Simulation summary

monoclinic Ti2O3 [C2/c], bands: r2scan, kelvin: 600; r²SCAN+DMFT on the frontier bands at 600 K, paramagnetic; computed paramagnetic-state energy gap from dynamical mean-field theory applied to the frontier bands 0.00 eV; vs experimental value: Ti2O3 (phase not stated): band gap = 0.2 eV (semiconducting phase below 390 K)
LiLa2MoO6 [P21/c], kelvin: 600; PBEsol+DMFT on the frontier bands at 600 K, paramagnetic; computed paramagnetic-state energy gap from dynamical mean-field theory applied to the frontier bands 2.1 eV; lasting local magnetic moment from dynamical mean-field theory for the frontier bands 1 Bohr magnetons; single-axis instantaneous local moment (frontier-band DMFT) 1 Bohr magnetons